DFT results

DFT-r2SCAN predicts that Cu1 Nb1 O4 (space group P2/c) has a bulk modulus of 136 GPa. DD-r2SCANH with spin-orbit coupling gives Ba3 Ge4 Te1 (space group I4/mcm) a calculated band gap of 1.10 eV.